Computed values

Q: What does harmonic transition-state theory on RPBE//rev-vdW-DF2 give for the reaction CHCHCHCHCHO* → CHCHCHCHCO* + H* on Co(0001)?
A: The log10(k1/s⁻¹), forward step, T = 200 °C is 10.3, the log10(k1/s⁻¹), forward step, T = 300 °C is 10.8, the log10(k1/s⁻¹), forward step, T = 400 °C is 11.2 and the log10 of the reverse reaction rate per site in s⁻¹ at unit coverages and 300 °C is 9.1.

Q: What does harmonic transition-state theory on RPBE//rev-vdW-DF2 give for the reaction AlH3Br* → AlH3* + Br* on Al-terminated Al3Ti(110)?
A: The log10(k1/s⁻¹), forward step, T = 200 °C is 9.8, the log10(k1/s⁻¹), forward step, T = 300 °C is 10.4, the log10(k1/s⁻¹), forward step, T = 400 °C is 10.8 and the log10 of the reverse reaction rate per site in s⁻¹ at unit coverages and 300 °C is 10.3.

Q: What does harmonic transition-state theory on r2SCAN+rVV10//rev-vdW-DF2 give for the Ru(C2H5)* + O* → Ru(CH3CH)* + OH* step on the (0001) surface of Ru (remark: the same calculation in rev-vdW-DF2 missed its lab check on barriers)?
A: The log10 of the forward rate constant in s⁻¹ at 200 °C, per site at unit coverages is -1.5, the log10 of the forward rate constant in s⁻¹ at 300 °C, per site at unit coverages is 1.0, the log10 of the forward rate constant in s⁻¹ at 400 °C, per site at unit coverages is 2.7 and the log10 of the reverse reaction rate per site in s⁻¹ at unit coverages and 300 °C is 5.8.

Q: What does harmonic transition-state theory on optB88-vdW//rev-vdW-DF2 give for the reaction Mo((CH3)3CN)(N(CH3)2)* → Mo((CH3)3CN)* + N(CH3)2* on Mo(110) (remark: the same calculation in rev-vdW-DF2 missed its lab check on barriers)?
A: The log10(k1/s⁻¹), forward step, T = 200 °C is 6.0, the log10(k1/s⁻¹), forward step, T = 300 °C is 7.2 and the log10(k1/s⁻¹), forward step, T = 400 °C is 8.1.

Task: estimate the harmonic transition-state theory on optB88-vdW//rev-vdW-DF2 result for the reaction CHCO* → CHC* + O* on Rh(111) (remark: the same calculation in rev-vdW-DF2 missed its lab check on barriers).
Answer: log10(k1/s⁻¹), forward step, T = 200 °C -7.3, log10(k1/s⁻¹), forward step, T = 300 °C -3.9, log10(k1/s⁻¹), forward step, T = 400 °C -1.5 and log10 of the reverse reaction rate per site in s⁻¹ at unit coverages and 300 °C -0.8

Task: estimate the harmonic transition-state theory on r2SCAN+rVV10//rev-vdW-DF2 result for the conversion of adsorbed RhCl2 and adsorbed hydrogen into adsorbed RhCl and adsorbed HCl on Al/Rh-terminated RhAl(110) (remark: the same calculation in rev-vdW-DF2 missed its lab check on barriers; only an estimate, as no saddle converged).
Answer: log10 of the forward rate constant in s⁻¹ at 200 °C, per site at unit coverages -6.2, log10 of the forward rate constant in s⁻¹ at 300 °C, per site at unit coverages -2.6, log10 of the forward rate constant in s⁻¹ at 400 °C, per site at unit coverages -0.1 and log10 of the reverse reaction rate per site in s⁻¹ at unit coverages and 300 °C 12.5

Task: estimate the harmonic transition-state theory on optB88-vdW//rev-vdW-DF2 result for the reaction Ir(EtCp)(chd)* + O* → Ir(cyclo[C(CHCH3)CHCHCHCH])(chd)* + OH* on Ir(111) (chd: 1,3-cyclohexadiene) (remark: the same calculation in rev-vdW-DF2 missed its lab check on barriers).
Answer: log10 of the forward rate constant in s⁻¹ at 200 °C, per site at unit coverages 0.8, log10 of the forward rate constant in s⁻¹ at 300 °C, per site at unit coverages 3.2, log10 of the forward rate constant in s⁻¹ at 400 °C, per site at unit coverages 4.9 and log10 of the reverse reaction rate per site in s⁻¹ at unit coverages and 300 °C -17.5

Task: estimate the harmonic transition-state theory on rev-vdW-DF2 result for Ti(NH)Br3* → TiNBr3* + H* on N/Ti-terminated TiN(100) (remark: this method missed its lab check on barriers).
Answer: log10(k1/s⁻¹), forward step, T = 200 °C -2.7, log10(k1/s⁻¹), forward step, T = 300 °C 0.0, log10(k1/s⁻¹), forward step, T = 400 °C 1.8 and log10 of the reverse reaction rate per site in s⁻¹ at unit coverages and 300 °C 8.1

Task: estimate the harmonic transition-state theory on rev-vdW-DF2 result for the reaction MoO2Cl2* + H* → MoO2Cl* + HCl* on Mo/Si-terminated tetragonal MoSi2(110) (remark: this method missed its lab check on barriers; probably too high; only an estimate, as no saddle converged).
Answer: log10 of the forward rate constant in s⁻¹ at 200 °C, per site at unit coverages -2.6, log10 of the forward rate constant in s⁻¹ at 300 °C, per site at unit coverages 0.5, log10 of the forward rate constant in s⁻¹ at 400 °C, per site at unit coverages 2.7 and log10 of the reverse reaction rate per site in s⁻¹ at unit coverages and 300 °C 10.3

Task: estimate the harmonic transition-state theory on rev-vdW-DF2 result for the carbon-depositing step CH3C* → CH3* + C* on the (111) face of copper (remark: this method missed its lab check on barriers).
Answer: log10(k1/s⁻¹), forward step, T = 200 °C -11.8, log10(k1/s⁻¹), forward step, T = 300 °C -7.5, log10(k1/s⁻¹), forward step, T = 400 °C -4.4 and log10 of the reverse reaction rate per site in s⁻¹ at unit coverages and 300 °C 8.6

Task: estimate the harmonic transition-state theory on r2SCAN+rVV10//rev-vdW-DF2 result for the conversion of adsorbed NH3 and adsorbed fluorine into adsorbed NH2 and adsorbed HF on Co/Si-terminated CoSi(100) (remark: the same calculation in rev-vdW-DF2 missed its lab check on barriers; the slab's lower magnetic state isn't used).
Answer: log10 of the forward rate constant in s⁻¹ at 200 °C, per site at unit coverages -1.0, log10 of the forward rate constant in s⁻¹ at 300 °C, per site at unit coverages 1.4 and log10 of the forward rate constant in s⁻¹ at 400 °C, per site at unit coverages 3.1

Q: What does harmonic transition-state theory on optB88-vdW//rev-vdW-DF2 give for the reaction Ta(CH3O)3(NH3)* → Ta(CH3O)2(NH3)* + CH3O* on N-terminated ε-TaN(10-11) (remark: the same calculation in rev-vdW-DF2 missed its lab check on barriers)?
A: The log10(k1/s⁻¹), forward step, T = 200 °C is 10.3, the log10(k1/s⁻¹), forward step, T = 300 °C is 11.1, the log10(k1/s⁻¹), forward step, T = 400 °C is 11.8 and the log10 of the reverse reaction rate per site in s⁻¹ at unit coverages and 300 °C is 5.1.

Task: estimate the harmonic transition-state theory on RPBE//rev-vdW-DF2 result for the elementary step CH3CH* → CH3C* + H* on β-Mo2N(001) (Mo/N termination).
Answer: log10(k1/s⁻¹), forward step, T = 200 °C 13.0, log10(k1/s⁻¹), forward step, T = 300 °C 13.1, log10(k1/s⁻¹), forward step, T = 400 °C 13.1 and log10 of the reverse reaction rate per site in s⁻¹ at unit coverages and 300 °C 7.5

Task: estimate the harmonic transition-state theory on rev-vdW-DF2 result for the surface reaction SiH2CH2CHCH2_ads → CH2CHCH2_ads + SiH2_ads at the Ni/Si-terminated (111) surface of NiSi (remark: this method missed its lab check on barriers).
Answer: log10(k1/s⁻¹), forward step, T = 200 °C 2.9, log10(k1/s⁻¹), forward step, T = 300 °C 4.6, log10(k1/s⁻¹), forward step, T = 400 °C 5.7 and log10 of the reverse reaction rate per site in s⁻¹ at unit coverages and 300 °C 0.3

Task: estimate the harmonic transition-state theory on optB88-vdW//rev-vdW-DF2 result for ring-opening of surface-bound cyclo[C(C)CCHCHCH] into CCHCHCHCC* on the aluminum/scandium-terminated (111) facet of Al3Sc (remark: the same calculation in rev-vdW-DF2 missed its lab check on barriers).
Answer: log10(k1/s⁻¹), forward step, T = 200 °C 7.0, log10(k1/s⁻¹), forward step, T = 300 °C 8.2, log10(k1/s⁻¹), forward step, T = 400 °C 9.1 and log10 kr (s⁻¹) for the reverse reaction at 300 °C 10.8

Q: What does harmonic transition-state theory on r2SCAN+rVV10//rev-vdW-DF2 give for the reaction Ti(CH2)Cl3* → TiCl3* + CH2* on Si-terminated C54-TiSi2(111) (remark: the same calculation in rev-vdW-DF2 missed its lab check on barriers)?
A: The log10(k1/s⁻¹), forward step, T = 200 °C is 9.6, the log10(k1/s⁻¹), forward step, T = 300 °C is 10.1, the log10(k1/s⁻¹), forward step, T = 400 °C is 10.5 and the log10 of the reverse reaction rate per site in s⁻¹ at unit coverages and 300 °C is 9.6.

Q: What does harmonic transition-state theory on r2SCAN+rVV10//rev-vdW-DF2 give for the bond scission of adsorbed CH2OH that gives CH2* and OH* on the Si-terminated (10-12) surface of TaSi2 (remark: the same calculation in rev-vdW-DF2 missed its lab check on barriers)?
A: The log10(k1/s⁻¹), forward step, T = 200 °C is 5.0, the log10(k1/s⁻¹), forward step, T = 300 °C is 6.5 and the log10(k1/s⁻¹), forward step, T = 400 °C is 7.5.

Task: estimate the harmonic transition-state theory on r2SCAN+rVV10//rev-vdW-DF2 result for the dissociation of adsorbed Al(CH$_{3}$CH(CH$_{2}$)CH$_{3}$)2(Cp) into adsorbed Al(CH$_{3}$CH(CH$_{2}$)CH$_{3}$)2 and adsorbed Cp on Al/Co-terminated CoAl(110) (remark: the same calculation in rev-vdW-DF2 missed its lab check on barriers; the energy of spin polarization is rev-vdW-DF2's; the barrier may be too low, as DFT didn't follow the whole path; the slab's lower magnetic state isn't used).
Answer: log10(k1/s⁻¹), forward step, T = 200 °C 5.3, log10(k1/s⁻¹), forward step, T = 300 °C 6.8, log10(k1/s⁻¹), forward step, T = 400 °C 7.9, log10 of the reverse reaction rate per site in s⁻¹ at unit coverages and 300 °C 5.9 and log10 of the fraction of gas-phase collisions with the surface that lead to reaction at 300 °C 0.0

Task: estimate the harmonic transition-state theory on optB88-vdW//rev-vdW-DF2 result for the bond scission of adsorbed CHCHCC that gives C2H2* and C2* on the Si-terminated (111) surface of CoSi2 (remark: the same calculation in rev-vdW-DF2 missed its lab check on barriers).
Answer: log10(k1/s⁻¹), forward step, T = 200 °C 2.0, log10(k1/s⁻¹), forward step, T = 300 °C 3.9, log10(k1/s⁻¹), forward step, T = 400 °C 5.3 and log10 of the reverse reaction rate per site in s⁻¹ at unit coverages and 300 °C 4.7

Q: What does harmonic transition-state theory on rev-vdW-DF2 give for the elementary step *NH2 + *O → *NH + *OH on the Si-terminated (011) surface of IrSi (b < a < c setting) (remark: this method missed its lab check on barriers; a lower minimum lies just before the saddle)?
A: The log10 of the forward rate constant in s⁻¹ at 200 °C, per site at unit coverages is 12.2, the log10 of the forward rate constant in s⁻¹ at 300 °C, per site at unit coverages is 12.1 and the log10 of the forward rate constant in s⁻¹ at 400 °C, per site at unit coverages is 12.1.